MgZr4C5 (space group I4/m) / DFT (r2SCAN) (remark: the magnetic order is undecided) / net magnetic moment μ 0.04 μ_B/atom
Sc4GaGe3O4 (space group P-42m) / DFT (r2SCAN) / calculated electronic band gap 0.00 eV
CuCdAlTe3 (space group Cm) / Boltzmann equation in r²SCAN+rVV10 / relative coherence contribution to the lattice thermal conductivity at 300 K (BTE, r2SCAN) 0.98 % / max-to-min anisotropy ratio of the phonon thermal conductivity at 300 K from r²SCAN BTE calculations 1.27 / lattice contribution to the thermal conductivity along the least conducting axis at 300 K, calculated by solving the BTE with the r²SCAN functional 5.00 W/m·K / average phonon broadening relative to mode frequency at 300 K from the BTE with the r2SCAN functional 1.46 % / average κ_lat (r2SCAN+vdW, 300 K) 5.5 W/m·K
lanthanum nitride (LaN) (space group R3m) / hybrid DFT (HSE06) / calculated direct gap Eg^dir 1.69 eV
cadmium metatantalate (CdTa2O6) (space group Pnma), (100) slab / DFT (r2SCAN) (remark: perhaps lowered by a distortion) / specific surface energy 1.12 J m⁻²
RaGeAs2 (space group C2/c) / HSE06+D3 / calculated electronic band gap 1.23 eV
Bi2Co4O9 (space group Pbam) / r²SCAN+U / rigidity modulus 53 GPa / Young's modulus E 136 GPa
SnGe2O6 (space group P-31m), temperature: 300 / Boltzmann equation in the hybrid HSE06 / average lattice thermal conductivity at 300 K from the Boltzmann transport equation (HSE06) 30.14 W/m·K / phonon thermal conductivity κph in the direction where it is lowest, from the Boltzmann equation with HSE06 at 300 K 29.81 W/m·K / highest-to-lowest directional ratio of lattice thermal conductivity κl at 300 K obtained by solving the BTE with HSE06 1.03 / average phonon broadening relative to mode frequency at 300 K from the BTE with the HSE06 hybrid functional 0.85 % / ratio of coherences' conductivity κC to total lattice thermal conductivity at 300 K (Boltzmann equation, HSE06) 1.14 %